{"formula": "C2In2TaTi3", "sg": "P3m1", "case": "point defect Zr_{Ta}, substitution level 1/4", "xc": "vdW-DF2", "remark": "doubtful: it includes the strain energy of another functional's geometry", "energy of substitution [eV]": -0.6}
{"formula": "NiPdSr6", "sg": "P-31c", "case": "point defect Li_{Pd}, substitution level 1/4", "xc": "r2SCAN", "energy of substitution [eV]": 1.7}
{"formula": "Au2Nb", "sg": "P6/mmm", "case": "point defect Pd_{Au}, substitution level 1/18", "xc": "r2SCAN", "energy of substitution [eV]": -0.6}
{"formula": "NbMoSe2Te2", "sg": "P-6m2", "case": "Ta substituting for Nb, 1 in 4", "xc": "r2SCAN", "remark": "doubtful: it includes the strain energy of another functional's geometry", "energy of substitution [eV]": 0.1}
{"formula": "molybdenum mononitride", "sg": "P3m1", "case": "point defect Br_{N}, substitution level 1/18", "xc": "r2SCAN+SOC", "remark": "doubtful: it includes the strain energy of another functional's geometry", "energy of substitution [eV]": 6.3}
{"formula": "cesium pentafluoroaluminate", "sg": "P4/mmm", "case": "point defect Si_{Al}, substitution level 1/4", "xc": "LDA", "remark": "doubtful: it includes the strain energy of another functional's geometry", "energy of substitution [eV]": 4.3}
{"formula": "Mo3NbSe6Te2", "sg": "P1", "case": "point defect As_{Te} (next to 1 Mo and 2 Nb), substitution level 1/4", "xc": "rVV10", "remark": "doubtful: it relaxed to a cell whose proportions differ from the given one's by over 8%", "energy of substitution [eV]": 0.6}
{"formula": "Cs3IrO4", "sg": "I4/mmm", "case": "point defect Cl_{O}, substitution level 1/16", "xc": "MACE-MPA-0 (machine-learned potential)", "energy of substitution [eV]": -0.1}
{"formula": "C6N2Ti7W", "sg": "Pm", "case": "point defect Pb_{Ti} (site 1 of 7), substitution level 1/14", "xc": "PET-OMAD-S (machine-learned potential)", "energy of substitution [eV]": 9.2}
{"formula": "BaFSbSe2", "sg": "P21/c", "case": "point defect Na_{Ba}, substitution level 1/8", "xc": "rev-vdW-DF2", "remark": "doubtful: it includes the strain energy of another functional's geometry", "energy of substitution [eV]": 4.0}
{"formula": "Hf2ZrSnSe8", "sg": "P3m1", "case": "Sb substituting for Se (site 2 of 8), 1 in 24", "xc": "rVV10", "remark": "doubtful", "energy of substitution [eV]": 2.2}
{"formula": "In2TiZn", "sg": "P4/mmm", "case": "point defect Cu_{Zn}, substitution level 1/8", "xc": "LDA", "remark": "doubtful: it includes the strain energy of another functional's geometry", "energy of substitution [eV]": 0.0}
{"formula": "O4Sn2Ti", "sg": "P42/mbc", "case": "point defect Pd_{Sn}, substitution level 1/8", "xc": "MACE-MPA-0 (machine-learned potential)", "energy of substitution [eV]": 2.1}
{"formula": "As2Ga4InSb3", "sg": "F222", "case": "point defect Zn_{Ga} (site 2 of 2), substitution level 1/12", "xc": "r2SCAN", "energy of substitution [eV]": 0.5}
{"formula": "Zr2FePd9", "sg": "P4/mmm", "case": "V substituting for Zr, 1 in 4", "xc": "r2SCAN", "energy of substitution [eV]": 2.3}
{"formula": "LuPt2Si2", "sg": "P4/nmm", "case": "Y substituting for Lu, 1 in 8", "xc": "r2SCAN+SOC", "energy of substitution [eV]": -0.4}